Simulation summary

When InMg₃N(100) [Pm3̄m, #221] is calculated with r2SCAN, the surface energy is 0.8 J m-2. When Ta₃FeS₆ [P6₃22, #182] is calculated with rev-vdW-DF2, the net magnetic moment μ is 0.0 μ_B/atom. We ran r2SCAN on TaGa [P4/mmm] and found that its square root of the Fermi-surface average of v_F² is 8.07 10⁵ m/s, its ω_p,a is 6.23 eV, its plasma energy along the b direction is 6.23 eV and its c-axis plasma energy ħω_p is 6.75 eV. We ran G0W0@r2SCAN (with r2SCAN's spin-orbit coupling added) on LuKO₂ [R3̄m, #166] and found that its calculated lowest direct G₀W₀ quasiparticle gap including SOC is 5.92 eV and its calculated G₀W₀+SOC gap difference E_g(direct) − E_g(fundamental) is 0.00 eV. We ran r2SCAN on NbMnLaCaO₆ [Pc, #7] and found that its mean atomic volume is 13 Å3/atom. When Ag2SnSeS2 [Cc] is calculated with HSE06, the E_form is -0.3 eV per atom. We ran r2SCAN on the (114) surface of ZrCuSiAs-type LaMnAsO [P4/nmm] (remark: perhaps lowered by a distortion) and found that its surface energy is 1.4 J m-2. We ran r2SCAN on Pt₄Ni₃Ta [I4/mmm, #139] and found that its bulk modulus B is 238 GPa. In the lab, BN (F-43m) shows a formation enthalpy of -266.8 kJ/mol (cubic (c-BN), 298 K, fluorine combustion calorimetry). When boron nitride [F4̄3m, #216] is calculated with HSE06, the E_form is -1.3 eV per atom. When ordered In₀.₂₅Ga₀.₇₅Se(112̄0) [P6₃mc, #186] is calculated with r2SCAN, the surface energy is 0.6 J m-2. We ran r2SCAN+rVV10, averaged at 300 K on Cs2AgSbBr6 double perovskite [Fm-3m] and found that its average effective mass of holes is 0.36 m₀. When scandium monotelluride [Fm3̄m, #225] is calculated with r2SCAN+rVV10, the calculated band gap is 0.0 eV. When silver ditungstate [P1̄, #2] (temperature: 300) is calculated with Boltzmann equation in PET-MAD, on a structure that the potential relaxed and DFT didn't, the coherence fraction κ_C/κ_L at room temperature (MLIP, BTE) is 33.00 %, the τ_4ph⁻¹/τ_tot⁻¹ for heat-carrying phonons at room temperature (machine-learned potential, Boltzmann equation) is 14.0 %, the thermal-conductivity-weighted median phonon mean free path at room temperature from the BTE with a machine-learning interatomic potential is 4.0 nm, the lattice thermal conductivity κ_a at room temperature (Boltzmann transport, ML potential) is 1.16 W/m·K, the lattice contribution to the thermal conductivity along b at room temperature (Boltzmann transport, ML interatomic potential) is 0.88 W/m·K and the κ_ph ∥ c (300 K, BTE, ML potential) is 1.06 W/m·K. When Nb₃YO₉ [Pmc2₁, #26] is calculated with HSE06, with a core hole and no reference, the mean O 1s BE (HSE06 with a core hole) is 526.29 eV. When Sc4GeS2 [Cmcm] is calculated with r2SCAN+rVV10, the width of the spectral range with hyperbolic behavior is 0.00 eV, the metric chroma (C*) is 2, the perceptual lightness L* is 69, the color coordinate a* is -1, the CIE b* is -1 and the minimum plasma energy over polarizations is 2.01 eV. When ordered Cs₀.₆Na₀.₄I [Immm, #71] is calculated with r2SCAN+rVV10, the density is 4.12 g cm⁻³, the E_hull (compound itself excluded from the hull) is 22 meV/atom and the cohesive energy per atom is 2.82 eV per atom.